Computed values

Hf3SnC2 MAX phase
functional: r2SCAN
bare Drude plasma energy: 4.66 eV
lowest principal unscreened plasma frequency: 3.98 eV
lowest plasmon excitation energy: 19.38 eV
LSPR quality factor −ε′/ε″ (λ = 633 nm): 0.00
absorptance averaged over the solar spectrum in the opaque limit: 46 %
light transmittance τ_v of a 10 nm layer: 28 %

tetragonal cadmium iron protactinium oxide CdFePa2O8 (space group I-4)
functional: r²SCAN shifted to the HSE06 gap
static refractive index n(0): 2.46
ε_∞: 6.07
refractive index n (λ = 589 nm): 2.71
long-wavelength birefringence: 0.094
Δn at 589 nm: 0.354
optical absorption edge at 1 μm⁻¹ (direct transitions only): 1.82 eV

triclinic La-Y-Pt compound La3YPt4 (space group P-1)
functional: r2SCAN
average net Bader charge per La atom: 1.50 e
average net Bader charge per Y atom: 1.76 e
average net Bader charge per Pt atom: -1.57 e

monoclinic CsMnP4O12 (space group P2_1)
functional: r²SCAN+U
site-projected magnetic moment of Mn: 3.36 μ_B

orthorhombic Zr-Ag compound Zr2Ag (space group Cmcm)
functional: r2SCAN
4d-projected electron count per Zr site in the occupied bands: 3.1
centroid of the occupied Zr 4d PDOS (E_F = 0): -1.45 eV
4d-projected electron count per Ag site in the occupied bands: 9.7
centroid of the occupied Ag 4d PDOS (E_F = 0): -5.20 eV

Li2CaSiS4 (space group I-42m)
functional: r²SCAN + SOC
valence-band spin splitting: 0.00 meV
conduction-band spin splitting Δ_c: 0.00 meV

orthorhombic rubidium platinum selenide Rb2PtSe2 (space group Immm)
functional: r²SCAN+rVV10
elastic stiffness constant C11: 108 GPa
elastic stiffness constant C12: 24.8 GPa
elastic stiffness constant C13: 16.4 GPa
elastic stiffness constant C22: 47.6 GPa
elastic stiffness constant C23: 19.3 GPa
elastic stiffness constant C33: 54.2 GPa

orthorhombic lanthanum titanium trioxide (space group Pnma)
functional: r²SCAN+U
shear modulus G: 65.5 GPa
Young's modulus of elasticity: 174 GPa
Poisson's ratio ν: 0.33
ρ: 6.18 g/cm3
bulk modulus: 165 GPa
A_U: 0.56

triclinic RbZn2(HPO4)(PO4) (space group P-1)
functional: r2SCAN
m_h* (3° from b): 3.9 mₑ
effective mass of holes at 10° to the bc-plane normal: 20 mₑ

hexagonal Sr-Pd-Zn compound Sr2Pd3Zn (space group P6_3/mmc)
functional: r2SCAN
atomic volume: 20.4 A^3/atom

Eu3Sb5O12 (space group I-43m)
functional: r2SCAN
shortest Sb–O bond length: 1.96 angstrom
shortest Eu–O bond length: 2.29 angstrom

orthorhombic Ta-W-Ir compound TaWIr2 (space group Pmma)
functional: r2SCAN
colour parameter L*: 77
colour parameter a*: 0.00
CIELAB b* (+ yellow, − blue): -5
C* value in CIELAB color space: 5

Sr2Ag4InGa3 (space group P-4m2)
functional: r2SCAN
density of states at the Fermi level: 0.44 per eV per atom

orthorhombic Mg-Pd-Au compound Mg5PdAu6 (space group Immm)
functional: r2SCAN
4d-projected electron count per Pd site in the occupied bands: 9.5
centroid of the occupied Pd 4d PDOS (E_F = 0): -2.42 eV
5d-projected electron count per Au site in the occupied bands: 9.8
centroid of the occupied Au 5d PDOS (E_F = 0): -4.97 eV

LaPd5Ag2 (space group I4/mmm)
functional: r2SCAN
imaginary part of the interband dielectric function at 3 eV: 12
imaginary part of the interband dielectric function at 5 eV: 7.8

orthorhombic La3P2S (space group Immm)
functional: r²SCAN+rVV10
absorption cross section per particle volume (C_abs/V) for a small sphere immersed in water, 400 to 700 nm: 9.2 μm²/μm³
absorption cross section per particle volume (C_abs/V) for a small sphere immersed in water, 700 to 1350 nm: 16 μm²/μm³